Calculated properties

## Ba<sub>2</sub>RhAs in Amm2, No. 38
r2SCAN+rVV10 results
reflectivity (450 nm): 42 %
reflectivity (550 nm): 46 %
reflectivity (633 nm): 45 %
reflectivity (650 nm): 47 %

## GdAmV<sub>2</sub>O<sub>8</sub> in I-4m2, No. 119, recoil-free γ-ray resonance absorption by gadolinium-155
r2SCAN results
Gd Mössbauer isomer shift with respect to a source in SmPd<sub>3</sub>: 0.61 mm/s
quadrupolar coupling constant at the Gd nucleus: 1.93 mm/s
principal component of the electric field gradient at the gadolinium site: 4.38 ×10²¹ V/m²
EFG asymmetry parameter η at the Gd site: 0.03

## C12H11IO4 in P-1
r2SCAN+rVV10 results
pressure coefficient of the band gap dE_g/dP: -146 meV/GPa
theoretical hydrostatic deformation potential of the gap (dE_g/dlnV): 1.57 eV
theoretical direct band gap deformation potential ∂E<sub>g</sub>,dir/∂ln V: 1.11 eV
hydrostatic bulk modulus: 10.8 GPa

## AgInAlSe<sub>4</sub> in I-4, No. 82
r2SCAN+rVV10 results
saturation magnetisation μ_0M_s: 0.034 T
Fermi-level spin polarization: -22 %

## Ti<sub>3</sub>Sn in Cmcm, No. 63
r2SCAN results
shear modulus G: 52.5 GPa
E-modulus: 137 GPa
Poisson coefficient: 0.30
density: 6.05 g/cm3
hydrostatic bulk modulus: 117 GPa
universal anisotropic index: 0.32
measured: Ti3Sn (P63/mmc): density 6 g/cm³

## Cs<sub>6</sub>H<sub>3</sub>IBr<sub>2</sub> in C2/m, No. 12
r2SCAN+rVV10 results
average electron effective mass: 0.55 m_0

## LiY<sub>2</sub>AlO in P4/mmm, No. 123
r2SCAN results
theoretical electronic band gap: 0.0 eV

## BaCaAuZn in Amm2, No. 38
r2SCAN results
principal component of the electric field gradient at the barium site: 3.83 ×10²¹ V/m²
EFG asymmetry parameter η at the Ba site: 0.88
absolute value of eQV_zz/h at the barium nucleus: 21.9 MHz
highest Ba NQR frequency: 12.3 MHz
principal component of the electric field gradient at the calcium site: 1.96 ×10²¹ V/m²
EFG asymmetry parameter η at the Ca site: 0.60